Simulation summary

* W2OsB2 (No. 58), DFT-r2SCAN optimised structure, c_0 < a_0 < b_0: r2SCAN + spin-orbit coupling a-axis ρ₀λ figure of merit in the constant-mean-free-path approximation 26.0 ×10⁻¹⁶ Ω m², ρ₀λ product along b (constant mean free path approximation) 19.4 ×10⁻¹⁶ Ω m², ρλ along the c axis at constant λ 11.3 ×10⁻¹⁶ Ω m², ρλ (constant λ, from direction-averaged σ) 16.8 ×10⁻¹⁶ Ω m²
* α-cristobalite SiO2(101) at a coverage of 4.9 NH2 nm⁻², band of the wag of NH2 bonded to Hf and Si (one mode per cell) at the reacting site after the step N-H* + Hf(NEtMe)4 → N-Hf(NEtMe)3* + HNEtMe, simulation cell of 1.6 nm²: r2SCAN+rVV10 (remark: such values missed their lab check in r2SCAN+rVV10; one of several forms of this termination; the product may have lower forms) harm. freq. 883 1/cm
* KAu5 (No. 191), DFT-r2SCAN optimised crystal structure: PBEsol + Boltzmann transport with a constant mean free path (remark: the same calculation in r2SCAN missed its lab check) ordinary R_H at 295 K (H ∥ a, low-field limit, negative if electron-like) -2.03 ×10⁻¹⁰ m³/C, normal Hall coefficient at 295 K in a weak magnetic field parallel to c (negative for n-type conduction) -4.14 ×10⁻¹⁰ m³/C, low-field ordinary Hall constant at 295 K, averaged over field directions (positive if hole-like) -2.73 ×10⁻¹⁰ m³/C
* surface reaction CCHC(C)CHCHCC_ads → CCHCHC(C)CHC_ads + C_ads over Ru(0001): r2SCAN+rVV10//rev-vdW-DF2 (remark: not checked against measurements) ΔE_rxn (species adsorbed separately) -0.67 eV
* InGaZnO4 (amorphous, quench rate = 270 K/ps), In atom (bonded to 5 O; 3.50 Å from the defect) at interstitial H (charge -1; as H on metal; nearest metals Ga at 1.8 Å, Zn at 1.8 Å, Zn at 2.0 Å, Ga at 2.7 Å and In at 3.5 Å): r²SCAN (remark: not checked against measurements; a learned potential made the glass; usually not the lowest form at this charge; without the cell's charged background, about 0.2 eV higher per unit of positive charge; with the core hole its sign may differ) initial-state In 1s binding energy relative to the average for indium in the defect-free film -0.27 eV, initial-state chemical shift of the In 1s XPS binding energy from the same atom's defect-free value -0.31 eV
* amorphous HfO2 with 6.7 OH groups/nm², S atom (bonded to H and C, and to Hf of the surface) of intact adsorbed MeSH, adsorbate coverage of 0.84 per nm²: r2SCAN ΔSCF on r2SCAN+rVV10 geometries (remark: its lab check passed, but had no case like this; one small patch, and a learned potential made the glass) S 2p3/2 core-level binding energy (CLBE, from the surface's pre-adsorption vacuum level, aligned to one measured peak) 168.47 eV
* gaseous BMeI, name: iodo(methyl)boron: CCSD(T)//ωB97X-D3(BJ) AIE 6.52 eV
* the reaction CH3NC(CH3)(O)NCH3* → Me-amd* + O* on Ir(111), Me-amd: N,N'-dimethylacetamidinate: harmonic transition-state theory on rev-vdW-DF2 (remark: this method missed its lab check on barriers) log10 k_fwd (s⁻¹) at 200 °C 8.7, log10 k_fwd (s⁻¹) at 300 °C 9.4, log10 k_fwd (s⁻¹) at 400 °C 9.9, log10 k_b (s⁻¹ per site, unit coverages) at 300 °C 1.2
* reaction Mo((CH3)3CN)2(N(CH3)2)2* → Mo((CH3)3CN)2(CH3NCH2)(N(CH3)2)* + H* on Mo(110) precovered with 9.1 NH per nm², A = 1.75 nm²: RPBE//rev-vdW-DF2 (remark: it may split as it lands; the layer rearranges into a higher form than its reference, and a lower one may exist; the reactant is unbound in this method, so this means little) energy barrier for the surface reaction from the adsorbed initial state 4.37 eV
* gas-phase reaction Si(CH2SiMe3)(OMe)3 → Si(OMe)3 + CH2SiMe3: a collision-limit estimate on PBE0-D3(BJ) (remark: not checked against measurements) upper-bound log10 k(p→∞) at 200 °C, with k in s⁻¹ -23.0, upper-bound log10 k(p→∞) at 300 °C, with k in s⁻¹ -15.4, upper-bound log10 k(p→∞) at 400 °C, with k in s⁻¹ -10.0
* parallel bilayer of boron phosphide on WS2 midway between AbA Bc and AbA Ca stacking, stacking written from the bottom layer up, anion sites capitalized, lattice mismatch fully accommodated by strain: HSE06-D3(BJ) on r2SCAN+rVV10 geometries (remark: not checked against measurements) electrostatic potential difference (vacuum above minus vacuum below) 107.8 mV
* non-crystalline Si3N4 with 4.3 surface NH2 and 4.3 surface NH per square nanometer, reaction N-H* + Mo(C6H6)2 → N-Mo(C6H6)(C6H6·H)*, lateral cell area 1.16 nm², under 10 Pa of gas: transition-state theory on ωB97M-V//r2SCAN+rVV10 (remark: r2SCAN+rVV10 missed its lab check on sticking probabilities; a lower path may exist; a structure isn't fully relaxed; an approximate top, which may be no true saddle; its edge-sharing tetrahedra may be unusually reactive; one patch of a glass that a learned potential made; the product can fall back, so it assumes a further step that takes 1 s; the slab has a lower form) common logarithm of the net per-site reaction rate in s⁻¹ at 150 °C, competition from other reactions ignored -19.4, common logarithm of the net per-site reaction rate in s⁻¹ at 250 °C, competition from other reactions ignored -18.4, common logarithm of the net per-site reaction rate in s⁻¹ at 350 °C, competition from other reactions ignored -17.6, common logarithm of the net per-site reaction rate in s⁻¹ at 450 °C, competition from other reactions ignored -17.1